Computed values

| crystal | symmetry | case | functional | surface energy [J/m²] |
|---|---|---|---|---|
| SbS2 | P21 | (12-1) surface | r2SCAN+rVV10 | 0.31 |
| Cu2MoO4 | Fddd, orthorhombic | (011) face | r2SCAN+U | 0.14 |